DFT results

Calculations on BaZrCl6 [R-3] with r²SCAN+rVV10 yield a magnetic moment per atom of 0.00 Bohr magnetons per atom.